the gas-phase ion-pair formation e⁻ + As(OMe)3 → As(OMe)2⁺ + OCH3⁻ + e⁻; r2SCAN-D4//ωB97X-D3(BJ) (remark: not checked against measurements); thermochemical threshold at 0 K: 8.66 eV
beta-N4Si3 in P63/m, Hf_{Si}-Si_{N} pair, charge +4, Cs symmetry, local vibrational mode: the 3rd highest of 4 found about its light atoms, mostly of atoms other than the defect's Si, in a phonon gap; PBEsol at r2SCAN's lattice (remark: its lab check passed, but had no case like this; further local modes may be missing; may lie within the host's longitudinal optical band); harmonic wavenumber: 763 cm-1
fluorinated α-Al2O3(0001), with 15.3 F per nm², reaction Al* + 3 F* + 2 HI(g) → Al vacancy + AlFI2(g) + 2 HF(g) at a top Al atom (originally bonded to 3 O and 3 F), 1.37 nm² cell; r2SCAN+rVV10 (remark: this method missed its lab check on which materials etch); ΔE_overall per atom removed: 5.50 eV
an intermediate of the gas-phase reaction WCl5 + Si(OCH3)(OSiH3)3 → W(OSi(OSiH3)3)Cl4 + CH3Cl, doublet, whose only reacting bonds are the old W-Cl and the new W-O; second reactant: a molecular model of a methoxy group; surface modeled: silica; r2SCAN-D4//ωB97X-D3(BJ) (remark: not checked against measurements; strong spin-orbit coupling is left out); ΔH_298 with respect to the isolated reactants: 10.2 kJ mol⁻¹
polar orthorhombic HfO2 in Pca21, V_{Hf}-V_{O} pair, charge -3, spin 1/2, on the O site with 3 Hf at a mean 2.10 Å, about C1 symmetry, nucleus: O with 3 Hf at 2.05 to 2.16 Å, 2.11 Å from the atom with the most spin; DD-PBE0 on HSE06 geometries (remark: the electron may be partly the host's own); isotropic hyperfine parameter a for ¹⁷O: -9.23 MHz; ¹⁷O axial hyperfine parameter b with A∥ = a + 2b: -1.47 MHz; eQV_zz/h at the ¹⁷O nucleus: 2.28 MHz; site spin magnetisation (Voronoi-cell integration): 0.037 electrons
gaseous GeMe3(acac), name: (acetylacetonato)trimethylgermane; ωB97M-V//ωB97X-D3(BJ); proportion of C 2p character in the vertically ionised molecular orbital: 63 %; proportion of O 2p character in the vertically ionised molecular orbital: 32 %; RMS radius of the orbital vacated by vertical ionization: 1.8 angstrom
disordered RuO2 layer on Ru(0001), with 3.8 OH per nm² (a model of ruthenium's native oxide), reaction O-H* + Ru(tmm)(CO)3 → O-Ru(CO)3(tmm·H)* (Ru(tmm)(CO)3 = tricarbonyl(trimethylenemethane)ruthenium) at a full inhibitor layer of bis(dimethylamino)dimethylsilane (bound by SiMe2(NMe2)2 + H* → SiC4H12N* + C2H7N; 1.9 per nm²), less one molecule per cell,, 1.57 nm² cell; rev-vdW-DF2//r2SCAN+rVV10 (remark: not checked against measurements; from a constrained structure, not a true saddle; its electronic state is in doubt; one patch of a glass that a learned potential made; the true top may be higher); transition-state level, with the zero of energy at the separated reactants: 0.23 eV; surface reaction barrier starting from the adsorbed state: 0.91 eV; change in transition-state energy on inhibition, inhibited minus uninhibited, most favourable site on each surface: 0.13 eV
step in which adsorbed Al(C2H5)3F and adsorbed RuF4 react to give adsorbed Al(C2H5)2F and adsorbed Ru(C2H5)F4 on Al-terminated RuAl(100); r2SCAN+rVV10//rev-vdW-DF2 (remark: the same calculation in rev-vdW-DF2 missed its lab check; the barrier may be too low, as DFT didn't follow the whole path); energy barrier measured from the isolated adsorbed reactants: 1.15 eV
Si-terminated bare CoSi2(111) surface (outermost trilayer Si-Co-Si), N atom (bonded to 2 C and Zr, and to Si of the surface; one of 3 alike) of intact adsorbed Zr(NMe2)4, coverage 0.91 per nm²; r2SCAN+rVV10; r(N-C): 1.47 angstrom; r(N-Zr): 2.32 angstrom; N(adsorbate)-Si(surface) bond distance: 1.86 angstrom; height relative to the topmost heavy atom of the surface before adsorption: 1.9 angstrom
the second transition state in the aqueous cleavage of the Nb-O bond of NbO(OH)2-ONbO(OH)2 (a cluster model of Nb2O5) by HCl, 3 further explicit waters, etchant at 1 mol/L, its parts already together, a path on which the metal first binds the new group; at this point: 2 H transfers; ωB97M-V/SMD//B3LYP-D4; WBI of the Nb–O bond to the leaving group: 0.76; IAO-derived charge of the niobium center: 1.78 e; leaving O atom charge (IAO): -0.82 e
monoclinic (P21/c) ZrO2 with Nd on 6.25% of the cation sites and compensating vacancies on 1.56% of the O sites, stress-free, one quasi-random Zr30Nd2O63 cell; DFT (LDA) (remark: not checked against measurements); ε∞ (mean): 5.25
solid Al(C10H18N3)H2 (C10H18N3 has SMILES CN(C)Cc1ccc(CN(C)C)[n-]1), molecular crystal, space group P21/c, 4 formula units per primitive cell; rev-vdW-DF2; average aluminum–nitrogen bond length: 2.120 angstrom; closest approach of carbon and hydrogen atoms in different molecules: 2.57 angstrom; smallest intermolecular H–H separation: 2.13 angstrom; smallest intermolecular C–C separation: 3.44 angstrom; closest approach of aluminum and carbon atoms in different molecules: 3.91 angstrom
CaSnZn in P63mc, r2SCAN structure; DFT-r2SCAN; average carrier speed at the Fermi level: 5.76 ×10⁵ m/s
clean Si0.5Ge0.5(001)-2×1, band of the symmetric As-H stretch of AsH2 bonded to Si (one mode per cell) at the reacting site after the step AsH3(g) → AsH2* + H* (at the two atoms of one dimer (bare Si and bare Si)), 2.5 nm² cell; DFT-PBEsol (remark: the product may have lower forms); harmonic wavenumber: 2047 cm-1
ligand exchange [Ti(OH)4(H2O)2] + C3H6O3 → [Ti(C3H4O3)(OH)2(H2O)2] + 2 H2O in water, ligand, in any protonation state: L-lactate; ωB97M-V/SMD//B3LYP-D4 with 12 explicit outer waters (remark: not checked against measurements, and ωB97M-V/SMD's mean absolute error on binding constants is 1.8 log units); log10(Keq) at T = 25 °C: 14.4; standard free energy of reaction (ΔG°_r, 25 °C): -81.9 kJ mol⁻¹
amorphous InGaZnO4 with a surface OH density of 6.9 nm⁻², band of the O-H stretch of OH bonded to two Zn (the lower in wavenumber of 2 such; one mode per cell), 1.2 nm² cell; r2SCAN+rVV10 (remark: not checked against measurements; one small patch, and a learned potential made the glass); IIR per cell (E ⊥ surface): 13 km/mol
amorphous SiO2 with 1.4 free OH groups per nm², recoil ejection of OH from the surface, kick along the outward normal to the group OH as a whole, which has 1 O-Si bond to the surface and whose O lies 0.11 Å below the highest atom, 1.45 nm² cell at 0 K, one trajectory after a recoil of 8.042 eV; r2SCAN molecular dynamics (remark: a learned potential made the glass); kinetic energy of OH along the surface normal at t = 5.78 fs: 6.77 eV; kinetic energy of OH along the surface normal at t = 12.34 fs: 4.64 eV; kinetic energy of OH along the surface normal at t = 20.22 fs: 2.78 eV; kinetic energy of OH along the surface normal at t = 29.21 fs: 1.57 eV; kinetic energy of OH along the surface normal at t = 44.21 fs: 0.74 eV; kinetic energy of OH along the surface normal at t = 65.21 fs: 0.34 eV
dissociation of MgH2⁻ into MgH⁻ and H in the gas phase; ωB97M-V//ωB97X-D3(BJ) (remark: not checked against measurements; the ion is at best metastable); ΔE of dissociation at 0 K: 2.20 eV
bare TiN(100) surface, reaction GaMe3 → C3H8Ga* + H* (by C-H scission, on the surface's metal atoms; GaMe3 = trimethylgallium), 1.16 nm² cell, gas at 10 Pa; transition-state theory on r2SCAN+rVV10 (remark: this method missed its lab check on sticking probabilities; assumes that the H is carried off); lg(r_net / s⁻¹) per site, competing pathways excluded, T = 150 °C: -7.5; lg(r_net / s⁻¹) per site, competing pathways excluded, T = 250 °C: -4.1; lg(r_net / s⁻¹) per site, competing pathways excluded, T = 350 °C: -3.6; lg(r_net / s⁻¹) per site, competing pathways excluded, T = 450 °C: -3.4
thermal ALD of MoSi2 on Si-terminated tetragonal MoSi2(112) from Mo(C6H6)2, then Si3H8, doses: 10 Pa for 2 s then 100 Pa for 10 s, with 5 s purges; a mean-field microkinetic model on optB88-vdW//rev-vdW-DF2 (worse than guessing on published processes) (remark: this model missed its lab check; the model has no sink for the precursor's carbon, so any that stays limits growth; saturation is unsure, as dense layers rebuild the surface; no growth of MoSi2, with solid SiC favoured; that may be false, as this functional puts deposition too far uphill; the lack of growth may be false, as a ligand can't leave in the model); net Mo deposition per ALD cycle at 100 °C: 0.00 atoms/nm²; net Si deposition per ALD cycle at 100 °C: 0.00 atoms/nm²
gaseous PbOCl2, name: dichlorooxolead; ωB97M-V//ωB97X-D3(BJ); proportion of O 2p character in the vertically ionised molecular orbital: 92 %; proportion of Cl 3p character in the vertically ionised molecular orbital: 4 %; RMS radius of the orbital vacated by vertical ionization: 1.2 angstrom
Mo(110) (clean surface), surface Mo atom (bonded to H and 10 Mo; level with the adsorbate-free surface's top heavy atom; one of 3 alike) beside reacted HCl (split into Cl (on Mo) and H (on Mo)), coverage 0.89 per nm²; PBEsol ΔSCF on r2SCAN+rVV10 geometries (remark: other products may be lower); Fermi-referenced Mo 3d5/2 XPS binding energy calibrated to a single measured peak: 227.72 eV; Mo 3d5/2 core-level shift with respect to the substrate line: -0.17 eV
polar dissociation of an isolated ReO2H molecule to Re(O)H⁺ and O⁻ by electron impact; B2GP-PLYP-D3(BJ)//ωB97X-D3(BJ) (remark: not checked against measurements; a ground state's spin is unsure); thermochemical threshold at 0 K: 13.94 eV
non-crystalline In-Ga oxide of metal composition In:Ga = 2:1, In atom (bonded to 7 O; to 6 O without the defect; 3.98 Å from the defect) at an O vacancy (charge 0; the missing O was bonded to 2 In and 1 Ga; nearest metals In at 1.5 Å, In at 1.8 Å, Ga at 1.9 Å, Ga at 3.5 Å and In at 3.6 Å); LAK on r2SCAN geometries (remark: such values missed their lab check, which had only other elements; a learned potential made the glass); ¹¹⁵In NMR quadrupolar coupling parameter C_Q: -250 MHz
gas-phase reaction As(OEt)3 → As(OH)(OEt)2 + C2H4; ωB97M-V//PBE0-D3(BJ) in PySCF (remark: not checked against measurements); one-step activation enthalpy at 298 K: 247.6 kJ mol⁻¹
the aqueous conversion of [MoO2(H3SiO4)2(OH)]⁻ (trigonal bipyramidal, singlet, ligand bound by 2 O, protonated at O ×6) to [MoO2(H2SiO4)(H3SiO4)(H2O)]⁻ (octahedral, singlet, ligand bound by 3 O, protonated at O ×5), balanced by liquid water; ligand, in any protonation state: silicate; ωB97M-V/SMD//B3LYP-D4 with 12 explicit outer waters and a learned potential's vibrations (remark: not checked against measurements; unsure by about 10 kJ/mol); ΔG° at 25 °C: 13.0 kJ mol⁻¹
3C-CSi in F-43m, point defect Sr_{Si}, charge +2, 2 unpaired electrons, no free-carrier scattering, 1e20 defects/cm³; r2SCAN + T-matrix and Boltzmann transport (remark: this method missed its lab check on dopants that give free carriers; the defect's scattering is probably a little low; leaves out scattering by the defect's spin or reorientation; may not be converged in the phonon mesh); κph at T = 200 K: 222 W m-1 K-1; κph at T = 400 K: 150 W m-1 K-1; κph at T = 600 K: 113 W m-1 K-1
the gas-phase reaction SiMe3(OEt) + NH3 → SiMe3(NH2) + EtOH; ωB97M(2)//PBE0-D3(BJ) (remark: not checked against measurements); reaction enthalpy at 298 K: 51.7 kJ mol⁻¹
monoclinic O2Zr in P21/c, Sr_{Zr}-H_{i} pair, charge -1, C1 symmetry; RPBE at r2SCAN's lattice (remark: the structure may be metastable in r2SCAN); H-O bond distance at the defect site: 0.990 angstrom; H···O distance from the defect H atom to the nearest acceptor it points toward: 1.761 angstrom
gaseous ZrI4, name: zirconium tetraiodide; ωB97M-V without VV10//ωB97X-D3(BJ); total dipole moment: 0.00 D
wurtzite ZnO with Mg on 33.3% of the cation sites, (0001) film at +2% biaxial strain, one quasi-random Zn32Mg16O48 cell; DFT (LDA) (remark: the same calculation in HSE06 missed its lab check); theoretical E_gap (counting any defect levels): 1.61 eV
clean Si(100)-p(2×2) with buckled dimers, one impact of a neutral 25 eV He atom, incident along the normal, on a line that passes 1.79 Å from Si at the top and 0.84 Å from Si 1.4 Å below the top, slab at 0 K, depths below the host's highest atom, negative above it; r2SCAN molecular dynamics (remark: one trajectory, not a mean); nearest-neighbor distance dNN of the projectile at 0.4 fs: 3.01 angstrom; nearest-neighbor distance dNN of the projectile at 2.3 fs: 2.52 angstrom; nearest-neighbor distance dNN of the projectile at 4.1 fs: 2.12 angstrom; nearest-neighbor distance dNN of the projectile at 6.1 fs: 1.88 angstrom; nearest-neighbor distance dNN of the projectile at 8.1 fs: 1.53 angstrom; nearest-neighbor distance dNN of the projectile at 10.1 fs: 1.15 angstrom